Simulation summary

Calculations on the (0 0 1) facet of tetragonal LaCuBi2 intermetallic (P4/nmm, #129) with BEEF-vdW, on RPBE's structures yield an adsorption energy ΔE_H calculated with the BEEF-vdW functional of 0.14 eV.